Simulation summary

HSE06 gives interstitial O near the interface of SiO2 on 4H-SiC(1-100) (0.0 Å into the 4H-SiC from interface 2, bonded to 1 C + 1 Si at charge +1, bonded to 2 Si at charge -2) (remark: one site in one model; a metastable level; its rebonding leaves an atom further out short of a bond; its depth differs with its charge; this method missed its lab check; includes rebonding) a vertical level above valence band of 4H-SiC (charge -1 to 0) of 0.41 eV, a relaxation energy after the vertical transition (charge -1 to 0) of 2.70 eV and a mass-weighted displacement ΔQ between the charge states (0/-1) of 19.5 amu^½ Å.